Simulation summary

| Compound | Space group | System | Functional | Remark | Result |
|---|---|---|---|---|---|
| PtRhW | Imm2, no. 44 | (100) face, 4.1 Å film | LDA | - | work function Φ 4.99 eV |
| GaRh2Ir4Mo | P4/mmm, no. 123 | - | OFR2 | - | electronic density of states near the Fermi level (within about 0.4 eV) 0.638 states/eV per atom; excess enthalpy over a mechanical mixture of P4/mmm MoRh6Ga and P4/mmm MoIr6Ga -15.03 meV per atom |
| W2TiVO8 | Imm2 | - | PBEsol | - | electronic density of states near the Fermi level (within about 0.4 eV) 0.510 states/eV per atom; isotropic shear modulus μ (Hill approximation) 108.8 GPa; E_Hill 285.6 GPa; VRH Poisson's ratio 0.313; speed of sound (longitudinal, polycrystalline) 7.160 km s⁻¹; vt (polycrystal) 3.735 km s⁻¹ |
| GaKH2 | Cmcm, no. 63 | - | PBEsol | without LO-TO splitting | maximum zone-center phonon frequency (no LO-TO splitting) 1607 cm-1 |
| ZrAg3NaSe3S | R3m, no. 160 | - | GAM | - | average electron effective mass 0.32 mₑ |
| Zr2V3Al | R-3m | neutral V vacancy, 24-atom cell, from the pure elements | PBEsol | - | formation energy 1.72 eV |
| Al5Fe6Mn | Cmmm, no. 65 | - | BLYP | doubtful: it includes the strain energy of another functional's geometry | E_form -0.19 eV/atom |
| Ga2Ru3Mg3B | P31m, no. 157 | - | HSE06 | - | electronic density of states near the Fermi level (within about 0.4 eV) 0.303 states/eV per atom |
| InNa3P2O8 | C2/m, no. 12 | V_{Na}[0] defect (6-fold site), 42-atom cell | r2SCAN | - | mean radial displacement of the defect's first coordination shell (positive outward) 0.091 angstrom; maximum change in position of a host atom 0.234 angstrom |
| Cr2Rh3Zn | P4/mmm | (101) surface, 11.3 Å film | r2SCAN | doubtful | work function Φ 4.07 eV |
| In2NiCa | - | slab cut parallel to the (001) plane, about 8 Å thick, with Sn for the outermost In | HSE06 | - | work function Φ 4.20 eV |
| NiTa2Ge | P2_1/m, no. 11 | - | PBEsol | - | minimum optical phonon frequency ω_min at the Γ point (imaginary modes negative) 79.42 cm-1 |
| Ga2Ni3Mo | P4/mmm, no. 123 | - | PBEsol | - | V/N 12.1 A^3/atom |
| Ir7Mo | Fm-3m, no. 225 | - | r2SCAN+rVV10 | - | electronic density of states near the Fermi level (within about 0.4 eV) 0.737 states/eV per atom |
| Al8Si | I4/mmm | - | r2SCAN | - | E_form 0.06 eV/atom |
| orthorhombic perovskite CrScO3 | - | - | HSE06 | not the ground state | net magnetization 0.60 μB per atom |
| UAs | Pm-3m, no. 221 | (110) face, 9.8 Å film | r2SCAN+SOC | - | electronic density of states near the Fermi level (within about 0.2 eV) 0.898 states/eV per atom; largest local spin magnetic moment μ_spin 2.704 μ_B; magnitude of the largest atomic orbital magnetic moment 1.211 μ_B |
| MgCd5Se2Te4 | P3m1 | Br substituting for Te (site 3 of 4), 1 in 12 | HSE06 | - | theoretical HOMO-LUMO gap 0.000 eV |
| InZr3 | P6_3/mmc, no. 194 | Cd_{In} defect (site 2 of 2), 1 in 8 | HSE06 | - | electronic density of states near the Fermi level (within about 0.4 eV) 0.731 states/eV per atom |
| As8Se3 | R-3m, no. 166 | P_{Se} defect (6-fold site), 1 in 12 | r2SCAN | - | electronic density of states near the Fermi level (within about 0.4 eV) 0.104 states/eV per atom |
| Bi2Sr2O2Te3 | C2/m, no. 12 | (010) face, 8.5 Å film | PBEsol | - | ionization energy 4.30 eV |
| Cu5Ge | C2/m, no. 12 | (100) face, 3.8 Å film | LDA | doubtful | work function Φ 4.54 eV |
| RhLaSi2 | C2/c, no. 15 | Ba_{La} defect, 1 in 8 | HSE06 | - | electronic density of states near the Fermi level (within about 0.4 eV) 0.417 states/eV per atom |
| Al2MoTi | Imm2, no. 44 | (010) face, 8.4 Å film | optB88-vdW | doubtful: it includes the strain energy of another functional's geometry | surface energy γ 1.89 J m⁻² |